Calculations on a Zn atom (neighbours O at 1.90, 1.96, 1.96 and 2.01 Å; nearest metal Zn at 2.59 Å; 3.76 Å from the defect) at an O vacancy (charge +2; the missing O was bonded to 1 Ga and 2 Zn; nearest metals Ga at 2.4 Å, Zn at 2.7 Å, Zn at 2.7 Å, Zn at 2.7 Å and Zn at 2.8 Å) in amorphous oxide of Ga and Zn in the atomic ratio 1:5 with LAK on r²SCAN geometries (remark: such values missed their lab check; a learned potential made the glass; the sign means little, as η is near 1) yield an electric quadrupole interaction constant C_Q(⁶⁷Zn) of -17.1 MHz and a η (EFG) of 0.90.